r2SCAN run on Sc2Si9B36C in Cm, monoclinic finished: field gradient Vzz (Sc) = 1.50 ×10²¹ V/m², field gradient's asymmetry (Sc) = 0.03, quadrupole coupling size (Sc) = 7.96 MHz, highest NQR line (Sc) = 1.70 MHz, field gradient Vzz (C) = -0.87 ×10²¹ V/m², field gradient's asymmetry (C) = 0.01
r2SCAN run on AgInSiS4 in I-4, tetragonal finished: field gradient Vzz (Si) = 1.03 ×10²¹ V/m², field gradient's asymmetry (Si) = 0.00, field gradient Vzz (S) = -10.7 ×10²¹ V/m², field gradient's asymmetry (S) = 0.79, quadrupole coupling size (S) = 18.0 MHz, highest NQR line (S) = 9.89 MHz
r2SCAN run on YNiSi2 in R-3m finished: field gradient Vzz (Si) = 0.11 ×10²¹ V/m², field gradient's asymmetry (Si) = 0.00
r²SCAN+rVV10 run on Sb2TeSe2 in Pnma, orthorhombic finished: field gradient Vzz (Te) = -57.5 ×10²¹ V/m², field gradient's asymmetry (Te) = 0.24
r2SCAN run on Y5RuPt2 in Pbam, orthorhombic finished: field gradient Vzz (Ru) = -12.4 ×10²¹ V/m², field gradient's asymmetry (Ru) = 0.14, quadrupole coupling size (Ru) = 138 MHz, highest NQR line (Ru) = 41.3 MHz
r²SCAN+rVV10 run on Cs3SbO3 in P213, cubic finished: field gradient Vzz (Sb) = -26.5 ×10²¹ V/m², field gradient's asymmetry (Sb) = 0.00, quadrupole coupling size (Sb) = 348 MHz, highest NQR line (Sb) = 105 MHz, field gradient Vzz (O) = 7.92 ×10²¹ V/m², field gradient's asymmetry (O) = 0.15
r2SCAN run on SrPdAgSi2 in I-4m2, tetragonal finished: field gradient Vzz (Sr) = 0.61 ×10²¹ V/m², field gradient's asymmetry (Sr) = 0.00, quadrupole coupling size (Sr) = 4.48 MHz, highest NQR line (Sr) = 0.747 MHz, field gradient Vzz (Pd) = 1.98 ×10²¹ V/m², field gradient's asymmetry (Pd) = 0.00
r2SCAN run on SrPt2Au10 in Fmmm finished: field gradient Vzz (Sr) = -2.23 ×10²¹ V/m², field gradient's asymmetry (Sr) = 0.86, quadrupole coupling size (Sr) = 16.4 MHz, highest NQR line (Sr) = 2.57 MHz
r²SCAN+rVV10 run on Au2(Se6)(AsF6)2 in P-1, triclinic finished: field gradient Vzz (As) = 0.69 ×10²¹ V/m², field gradient's asymmetry (As) = 0.07, quadrupole coupling size (As) = 5.15 MHz, highest NQR line (As) = 2.58 MHz
r²SCAN+U run on FeGaF6 in R-3, rhombohedral finished: field gradient Vzz (Fe) = -0.51 ×10²¹ V/m², field gradient's asymmetry (Fe) = 0.00, field gradient Vzz (Ga) = -0.37 ×10²¹ V/m², field gradient's asymmetry (Ga) = 0.02, quadrupole coupling size (Ga) = 1.54 MHz, highest NQR line (Ga) = 0.771 MHz
r2SCAN run on SrMg2Cu2Ge2 in R-3m finished: field gradient Vzz (Ge) = 2.13 ×10²¹ V/m², field gradient's asymmetry (Ge) = 0.00, quadrupole coupling size (Ge) = 10.1 MHz, highest NQR line (Ge) = 1.68 MHz
r2SCAN run on La2PtCu3Ga4 in P-4m2 finished: field gradient Vzz (La) = 2.97 ×10²¹ V/m², field gradient's asymmetry (La) = 0.64, quadrupole coupling size (La) = 14.8 MHz, highest NQR line (La) = 3.04 MHz
r2SCAN run on LaNiRhGaSn in P4/nmm finished: field gradient Vzz (Sn) = -4.30 ×10²¹ V/m², field gradient's asymmetry (Sn) = 0.00
r²SCAN+U run on CaMn2O4 in Cmcm, orthorhombic finished: field gradient Vzz (Ca) = 1.68 ×10²¹ V/m², field gradient's asymmetry (Ca) = 0.15, quadrupole coupling size (Ca) = 1.66 MHz, highest NQR line (Ca) = 0.355 MHz, field gradient Vzz (Mn) = 0.96 ×10²¹ V/m², field gradient's asymmetry (Mn) = 0.22
r2SCAN run on Ti2Rh5P in Pbam, orthorhombic finished: field gradient Vzz (Ti) = -1.97 ×10²¹ V/m², field gradient's asymmetry (Ti) = 0.45, quadrupole coupling size (Ti) = 11.8 MHz, highest NQR line (Ti) = 2.47 MHz, field gradient Vzz (P) = 4.28 ×10²¹ V/m², field gradient's asymmetry (P) = 0.19
r²SCAN+U run on Mn3FeNb8O24 in P2, monoclinic finished: field gradient Vzz (Fe) = 21.0 ×10²¹ V/m², field gradient's asymmetry (Fe) = 0.34